Computed values

Crystal	Case	Method	Remark	Result
the W2N (fcc metal with ordered N in half of its octahedral holes)(001) / hcp Ru(0001) junction	listed from the bottom up, matched at 5:15 surface cells, strained by up to 1.8%, each crystal's close-packed rows turned from the last one's by 4°	DFT (r2SCAN)	this method missed its lab check; an idealized interface; it has moments that may be an artifact	work of adhesion Wad of the W₂N (lower)/Ru (upper) interface 4.10 J/m^2
anti-aligned MgCl₂-on-SnS₂ bilayer in the AbC BaC registry	stacking listed bottom to top, anions in uppercase, layers strained to a common in-plane lattice constant	DFT (LDA)	not checked against measurements	vacuum-aligned VBM (upper-side vacuum) -6.707 eV; conduction band edge with respect to the vacuum level above the slab -5.267 eV
reaction Mo((CH3)3CN)2Cl2* + H* → Mo((CH3)3CN)2Cl* + HCl* on Mo(110) precovered with 11.4 H per nm²	supercell area of 1.75 nm²	rev-vdW-DF2	this method missed its lab check on clean surfaces' barriers; the clean surface was searched harder than the layer; only an estimate, as no saddle converged; the clean surface's cell may differ in width; the clean surface's value is doubtful	ΔΔE_TS (covered − clean, each vs. gas phase) 1.72 eV
InGaZnO₄ (amorphous, surface OH: 6.9 nm⁻²)	band of the bend of OH bonded to two Zn (mixed with the twist of SiH2 bonded to two O; the higher in wavenumber of 2 such; one mode per cell) at the reacting site after the step O-H* + O-SiH2(NEt2)* → (O)2SiH2* + HNEt2 (earlier: SiH2(NEt2)2 binds at O-H and loses NEt2 as HNEt2), 1.2 nm² surface cell	DFT (PBEsol)	not checked against measurements; one small patch, and a learned potential made the glass; the product may have lower forms; rough, from few k-points	IIR per cell (in-plane, x + y) 200 km/mol